Calculated properties

With LAK on r2SCAN geometries, we obtain for a Zn atom (bonded to 4 O; 3.36 Å from the defect) at an O vacancy with one H 2.0 Å away (charge -1; as H on metal; the missing O was bonded to 1 In, 1 Ga and 1 Zn; the metals nearest to the vacant site are Zn at 1.6 Å, Ga at 1.7 Å, In at 2.3 Å, Zn at 3.4 Å and In at 3.4 Å) in amorphous In-Ga-Zn oxide (In:Ga:Zn = 5:1:6) (remark: such values missed their lab check; a learned potential made the glass; it may ionize in a larger cell; metals trap two of the electrons, and in HSE06 such forms are almost never as stable as charge +1) an electric quadrupole interaction constant C_Q(⁶⁷Zn) of 41.7 MHz.
Calculations on interstitial B in MoP (space group P-6m2) (under 1 bar each of B2H6 and H2, if no compound forms) with PBEsol on rescaled r2SCAN geometries (remark: not checked against measurements) yield a log10 of the boron solubility (atoms per host atom) at 100 °C of -24.2, a log10 of the boron solubility (atoms per host atom) at 400 °C of -11.2 and a log10 of the boron solubility (atoms per host atom) at 800 °C of -5.0.
With r2SCAN+rVV10, we obtain for the etch step COF2(g) → COF (on 1 Cu and 1 O) + F (on 2 Cu), with the surface's Cu-Cu formed, and Cu-Cu, Cu-Cu, Cu-O and Cu-O parted (COF2 breaking its C-F bond) on unpassivated Cu2O(111) surface (1.24 nm² cell) (remark: not checked against measurements; the path starts from an adduct; the reference surface relaxed to a lower form; the saddle covers only a later part of the step; the saddle covers only part of the step; the surface is metastable, as it has a lower form) a reverse activation barrier, Ea,rev of 1.34 eV.
With ωB97M-V/SMD//B3LYP-D4 with 12 explicit outer waters and a learned potential's vibrations, we obtain for the aqueous conversion of [TaO(C6H8N3O2)(OH)2] (octahedral, singlet, ligand bound by 1 amine N, 1 carboxyl O and 1 ring N, protonated at ring N) to [TaO(C6H8N3O2)(OH)2(H2O)] (octahedral, singlet, ligand bound by 1 amine N and 1 carboxyl O, protonated at ring N) (balanced by liquid water; ligand, in any protonation state: L-histidinate) (remark: not checked against measurements; unsure by about 10 kJ/mol) a standard free energy change ΔG° at 25 °C of 5.0 kJ/mol.
Calculations on Si3H8* → SiH3SiH2SiH2* + H* on Co/Si-terminated CoSi(100) with 0.6 iPr-dad per nm² (1.56 nm² cell, iPr-dad: 1,4-diisopropyl-1,4-diazabutadiene) with RPBE//rev-vdW-DF2 yield an energy of the activated complex relative to the reactant in the gas phase of -1.78 eV.
Calculations on the surface reaction Ru(acac)2(CO)2* -> Ru(acac)(CO)2* + acac* on the (0001) surface of Ru precovered with 5.0 O per nm² (1.59 nm² cell, acac: acetylacetonate) with rev-vdW-DF2 (remark: this method missed its lab check on clean surfaces' barriers; a lower path may have been missed; DFT didn't follow the whole path) yield a forward activation barrier from the adsorbed reactant of 0.66 eV.
With DFT (r2SCAN), we obtain for Co in the Σ19 (331)[1-10] symmetrical tilt grain boundary of fcc Cu (substituting for Cu, 0.9 solute atoms per nm²) (remark: the solute's site lies off the boundary plane) a minimum Co-Cu internuclear distance of 2.44 Å and a solute-induced expansion normal to the boundary (relative to the clean boundary) of 0.00 Å.
Calculations on an O atom (bonded to 1 In and 2 Ga; 3.07 Å from the defect) at interstitial H (charge +1; as a hydroxyl; nearest metals Ga at 2.4 Å, Ga at 2.5 Å, Ga at 2.6 Å, Ga at 3.0 Å and Ga at 3.4 Å) in In-Ga-O in the amorphous phase (In:Ga at. ratio 1:5) with HSE06 on r2SCAN geometries (remark: such values missed their lab check; a learned potential made the glass) yield a nuclear quadrupole coupling constant C_Q of ¹⁷O of 6.25 MHz.
Calculations on the vapor-phase ligand metathesis of TaH2(CH3O)3 with AlH3 giving TaH3(CH3O)2 and AlH2(CH3O) with ωB97X-D3(BJ) yield an entropy change of the reaction at 298 K and 1 bar of 28.5 J/(mol K) and a ΣZPE(products) − ΣZPE(reactants) of 2.8 kJ/mol.
With r2SCAN on HSE06 geometries, we obtain for Ba replacing Hf neighboring Ba replacing Hf in m-hafnia (charge -1, spin 1/2, about C1 symmetry, nucleus: Hf with 8 O at 2.12 to 2.32 Å, 2.32 Å from the atom with the most spin) (remark: this charge is never the stable one) a Voronoi spin population of the atom of -0.011 electrons.
Calculations on rocksalt MgO with 2 Ti_Mg and 4 Li_Mg per 16 f.u. (lowest arrangement found, stress-free, space group C2/m) with DFT-PBEsol (remark: not checked against measurements) yield a lowest zone-center optical phonon frequency of the 32-atom cell without LO-TO splitting of 181 cm⁻¹ and a highest optic-mode wavenumber at the Brillouin-zone centre (cell of 32 atoms, LO–TO splitting omitted) of 692 cm⁻¹.
Calculations on an O atom (in C3H8AlO2; bonded to C and Al; accepting an H bond from O) of the adsorbed product of the step O-AlMe(OiPr)* + H2O → O-Al(OH)(OiPr)* + CH4 (earlier: AlMe2(OiPr) monomer binds at O-H and loses Me as CH4) on amorphous Ta2O5 with 4.7 OH groups/nm² (coverage 0.79 per nm²) with HSE06 ΔSCF on r2SCAN+rVV10 geometries (remark: its lab check passed, but had no case like this; one small patch, and a learned potential made the glass; the surface is metastable, as it has a lower form; the product may have lower forms) yield a BE(O 1s) relative to E_vac of the surface prior to adsorption (single-line experimental calibration) of 535.70 eV and a ΔEB(O 1s) relative to the substrate line of 0.39 eV.
With PBE0-D3(BJ)/SMD//B3LYP-D4, we obtain for HF2⁻-mediated Ti–O bond cleavage in the Ti(OSiH3)2(OH)-OSiH3 cluster model of titanium silicate in aqueous solution (3 further explicit waters, etchant at 1 mol/L, a path on which the metal first binds the new group) (remark: this method missed its lab check; includes the metal's uptake of water; the metal may hold too few waters; forms with a further bridge, which can be much lower, were left out) a G(reactant complex) − G(separated reactants) at 25 °C of 23.5 kJ/mol, a G(TS1) − G(separated reactants) for Ti–F bond formation with H transfer at 25 °C of 33.2 kJ/mol, a Gibbs free energy of the first intermediate (bond intact, new non-water ligand on the metal) relative to the separated reactants at 25 °C of -9.8 kJ/mol, a relative free energy of TS2 at 25 °C (Ti-F bond formation, separated reactants taken as zero) of 23.1 kJ/mol, a free energy of intermediate 2, with the bond unbroken and a new non-aqua ligand on the metal centre, relative to the isolated reactants at 25 °C of -29.9 kJ/mol and a Gibbs free energy of TS3 (H transfer) relative to the separated reactants at 25 °C of 4.0 kJ/mol.
With hybrid DFT (HSE06), we obtain for Si replacing Zr neighboring Si replacing Zr in baddeleyite (zirconium dioxide) (charge -1, spin 1/2, about C1 symmetry, nucleus: O with 4 Zr at 2.14 to 2.29 Å, 3.91 Å from the atom with the most spin) (remark: this charge is never the stable one) an oxygen-17 hyperfine interaction tensor eigenvalue closest to zero of 1.19 MHz, a principal component of A(¹⁷O) with the second-largest magnitude of 1.69 MHz, a largest-magnitude principal value of the ¹⁷O hyperfine tensor of -9.62 MHz and an A_iso^core(¹⁷O) of 2.26 MHz.
With r2SCAN+rVV10//rev-vdW-DF2, we obtain for the reaction Ir(MeCp)(chd)* → Ir(cyclo[CH2CHCHCHCHCH])(MeCp)* + H* on Ir(211) precovered with 1.6 (MeCp) per nm² (1.82 nm² cell, chd: 1,3-cyclohexadiene) (remark: the same calculation in rev-vdW-DF2 missed its lab check on clean surfaces' barriers; an adsorbate's ring lies on the surface, and has nearly left its metal) a forward activation barrier from the adsorbed reactant of 0.81 eV.
Calculations on a native O atom near the a-Al2O3/SnO(001) interface (3.8 Å into the amorphous Al2O3 from interface 1, total charge +1, reaction: O-H → H on another O, sought towards the channel's middle) with HISS + transition-state theory with a kT/h prefactor (remark: one path at one site in one model; not checked against measurements) yield a log10(k_forward [s⁻¹]), ZPE included, at 125 °C of 10.8, a log10(k_forward [s⁻¹]), ZPE included, at 400 °C of 11.9, a common logarithm of the zero-point-corrected back-reaction rate in s⁻¹ at 125 °C of -13.4 and a common logarithm of the zero-point-corrected back-reaction rate in s⁻¹ at 400 °C of -2.4.
With r2SCAN+rVV10, we obtain for initially clean GaAs(110) after adsorption of 2.2 O atoms per nm² (1.35 nm² cell) (remark: a rebuilt layer, which a real surface needn't reach) a mean Bader charge (added O bonded to 1 As and 1 Ga, with at least one of those over 0.6 Å above it) of -1.23 e, a mean O-Ga bond length (added O bonded to 1 As and 1 Ga, with at least one of those over 0.6 Å above it) of 1.865 Å and a mean O-As bond length (added O bonded to 1 As and 1 Ga, with at least one of those over 0.6 Å above it) of 1.710 Å.
Calculations on a C atom (in CH3; bonded to 3 H, and to Si of the surface) of reacted AlMe2(OiPr) (split into C4H10AlO (on Ge and Si) and CH3 (on Si)) on (100)-oriented Si0.5Ge0.5 with a bare surface (tilted dimers, p(2×2) superstructure) (coverage 0.82 per nm²) with PBEsol ΔSCF on r2SCAN+rVV10 geometries (remark: not checked against measurements; one random arrangement of the alloy; other products may be lower) yield a chemical shift of the carbon 1s binding energy relative to carbon bound to 3 H and Al in dimethylaluminium isopropoxide vapour of -0.75 eV.
With r2SCAN+rVV10, we obtain for a ferroelectric o-phase (Pca21) Hf0.5Zr0.5O2 (001) layer between two grounded W (110) contacts (8 cation planes thick, ordered alloy, bcc W strained to fit the film, single domain, polarization counted from cubic fluorite, with Ga in place of all the outermost cations and 1/2 O removed for each outermost cation at its top interface, polarized away from the top interface) (remark: not checked against measurements; an interface reacted) an out-of-plane electric field E_film (negative if opposed to the polarization P) of -5.0 MV/cm.
With DFT-PBEsol, we obtain for the band of the O-H stretch of hydrogen-bonded OH bonded to Si (2 modes per cell) at the reacting site after the step Hf-O-H* + SiH(NMe2)3 → Hf-O-SiH(NMe2)2* + HNMe2 (earlier: HfCl4 binds at O-H and loses Cl as HCl, then H2O replaces the grafted group's Cl with OH, releasing HCl (three times)) on α-cristobalite SiO2(101) surface with 4.9 single silanol groups per nm² (1.6 nm² cell) (remark: not checked against measurements; the product may have lower forms) an integrated IR absorption intensity per cell, polarised along the surface normal of 810 km/mol.
Calculations on SiH3N(CH3)2 adsorbed on Si-terminated PtSi(011) (axes b < a < c) precovered with 3.8 CH3 per nm² (1.58 nm² cell) with r2SCAN+rVV10//rev-vdW-DF2 (remark: the same calculation in rev-vdW-DF2 missed its lab check on clean surfaces) yield an adsorption energy E_ads (negative = bound) of -1.24 eV and a shift in adsorption energy vs. the clean surface (positive if weaker) of 0.39 eV.
With HSE06 on r2SCAN+rVV10 geometries, we obtain for Pca2₁ HfO2 with La on 6.25% and V on 6.25% of the cation sites (stress-free, one quasi-random Hf28La2V2O64 cell, uniform polarization reversal with the polar and spacer layers swapping roles) (remark: another path to the same state is lower) a theoretical energy gap (at the transition state) of 3.58 eV.
With hybrid DFT (HSE06), we obtain for interstitial Co in rhombohedral BaTiO3 (space group R3m) (with the pure elements as reservoirs) (remark: a lower state may be missing; an unsure finite-size correction; a hybrid suits this metal reservoir poorly; not checked against measurements) a defect formation energy ΔHD,q (q = +5, EF = EV) of -5.33 eV.
With ωB97M-V//ωB97X-D3(BJ), we obtain for the vapor-phase ligand metathesis of SiH2I2 with BBr3 giving SiHBrI2 and BHBr2 an Eckart tunnelling correction κ for the highest-energy TS at 100 °C of 1, an Eckart tunnelling correction κ for the highest-energy TS at 200 °C of 1, an Eckart tunnelling correction κ for the highest-energy TS at 300 °C of 1 and an Eckart tunnelling correction κ for the highest-energy TS at 400 °C of 1.